At the r²SCAN level, a near-interfacial O atom occupying one C site in a stack of SiO2 on the polar planes of 4H-SiC (a-SiO2/4H-SiC(000-1) C-face, interface 2, 0.1 Å into the a-SiO2, site bonded to 4 Si) (remark: one site in one model; the same calculation in HSE06 missed its lab check) shows an ε(+2/+1) − E_VBM, 4H-SiC of 1.29 eV and an ε(+1/0) − E_VBM, 4H-SiC of 1.49 eV.